Calculated properties

Cd2Mg2Se3Te (Cm) by PET-OMAD-S (machine-learned potential) -> lowest optical-branch frequency at the BZ center (negative for an imaginary mode) 44.46 cm⁻¹
L12 HfPt3 (Pm-3m), -0.75% biaxial strain in the (001) plane by DFT-PBEsol -> lowest optical-branch frequency at the BZ center (negative for an imaginary mode) 116.5 cm⁻¹